Simulation summary

compound	case	functional	remark	result
*CH₃N(CH₂)CH₃ → *CH₃N(CH₂)CH₂ + *H over Mo(110)	-	rev-vdW-DF2	-	C-H distance in the transition state (breaking bond) 1.45 Å; magnitude of the transition state's imaginary frequency (rigid slab) 1079 cm-1; net Bader charge on the adsorbate in the transition state -0.72 e; zero-point correction to the forward barrier -0.16 eV
*CCH₂CHCCCH₂CHC → *CCHCH₂CCCHCHC + *H over Ir(111)	-	rev-vdW-DF2	-	C-H distance in the transition state (breaking bond) 1.44 Å; magnitude of the transition state's imaginary frequency (rigid slab) 1139 cm-1; net Bader charge on the adsorbate in the transition state -0.80 e; zero-point correction to the forward barrier -0.16 eV
*CCHCHCHCCH₂CH₂CO → *CCHCHCHCCHCH₂CO + *H over Rh(111)	-	rev-vdW-DF2	-	C-H distance in the transition state (breaking bond) 1.43 Å; magnitude of the transition state's imaginary frequency (rigid slab) 761 cm-1; net Bader charge on the adsorbate in the transition state -0.87 e; zero-point correction to the forward barrier -0.18 eV
CH₂* → CH* + H* on the Si-terminated NbSi₂(10-12) surface	-	rev-vdW-DF2	-	C-H distance in the transition state (breaking bond) 1.62 Å; magnitude of the transition state's imaginary frequency (rigid slab) 1052 cm-1; net Bader charge on the adsorbate in the transition state -1.69 e; zero-point correction to the forward barrier -0.13 eV
reaction CH₃C(C)C(CH₂)(CH₃)O* + O* → CH₃C(C)C(CH)(CH₃)O* + OH* on the Ru(0001) surface	-	rev-vdW-DF2	-	C-H distance in the transition state (breaking bond) 1.59 Å; H-O distance in the transition state (forming bond) 1.25 Å; magnitude of the transition state's imaginary frequency (rigid slab) 1567 cm-1; net Bader charge on the adsorbate in the transition state -1.90 e; zero-point correction to the forward barrier -0.15 eV
cleavage of hydrogen from surface-bound HCHO, with HCO and H both staying adsorbed, on θ-CuAl₂(001) terminated by aluminum	-	rev-vdW-DF2	-	C-H distance in the transition state (breaking bond) 2.08 Å; magnitude of the transition state's imaginary frequency (rigid slab) 378 cm-1; net Bader charge on the adsorbate in the transition state -1.77 e; zero-point correction to the forward barrier -0.18 eV
CH₃CH₂CH* → CH₃CH₂C* + H* on the Si/Ti-terminated C54-TiSi₂(131) surface (lattice parameters a < b < c)	-	rev-vdW-DF2	-	C-H distance in the transition state (breaking bond) 1.65 Å; magnitude of the transition state's imaginary frequency (rigid slab) 1076 cm-1; net Bader charge on the adsorbate in the transition state -1.44 e; zero-point correction to the forward barrier -0.14 eV
the reaction CH2CHCH2* → CH2CHCH* + H* on Si-terminated NiSi2(111)	-	rev-vdW-DF2	-	C-H distance in the transition state (breaking bond) 1.41 Å; magnitude of the transition state's imaginary frequency (rigid slab) 1009 cm-1; net Bader charge on the adsorbate in the transition state -1.13 e; zero-point correction to the forward barrier -0.21 eV
*CH₂C(O)CH₂O → *CH₂C(O)CHO + *H over Cu(111)	-	rev-vdW-DF2	-	C-H distance in the transition state (breaking bond) 1.63 Å; magnitude of the transition state's imaginary frequency (rigid slab) 818 cm-1; net Bader charge on the adsorbate in the transition state -1.02 e; zero-point correction to the forward barrier -0.20 eV
reaction iPr-dad* → CH3CH(CH3)NCHCNCH(CH3)CH3* + H* on Si-terminated CoSi2(111)	iPr-dad: 1,4-diisopropyl-1,4-diazabutadiene	rev-vdW-DF2	the barrier may be too low, as DFT didn't follow the whole path	C-H distance in the transition state (breaking bond) 1.57 Å; magnitude of the transition state's imaginary frequency (rigid slab) 533 cm-1; net Bader charge on the adsorbate in the transition state -1.39 e; zero-point correction to the forward barrier -0.19 eV
the reaction CH3CHCH* → CH3CCH* + H* on Si-terminated hexagonal MoSi2(10-11)	-	rev-vdW-DF2	-	C-H distance in the transition state (breaking bond) 1.67 Å; magnitude of the transition state's imaginary frequency (rigid slab) 860 cm-1; net Bader charge on the adsorbate in the transition state -1.73 e; zero-point correction to the forward barrier -0.17 eV
the reaction CH3CH2CH2* → CH3CH2CH* + H* on N/Ti-terminated TiN(100)	-	rev-vdW-DF2	-	C-H distance in the transition state (breaking bond) 1.84 Å; magnitude of the transition state's imaginary frequency (rigid slab) 577 cm-1; net Bader charge on the adsorbate in the transition state -0.12 e; zero-point correction to the forward barrier -0.10 eV
the reaction CHC* → C2* + H* on Co/Si-terminated CoSi(100) precovered with 13.7 Si per nm²	1.17 nm² cell	rev-vdW-DF2	-	C-H distance in the transition state (breaking bond) 1.88 Å; magnitude of the transition state's imaginary frequency (rigid slab) 579 cm-1; net Bader charge on the adsorbate in the transition state -2.44 e; zero-point correction to the forward barrier -0.17 eV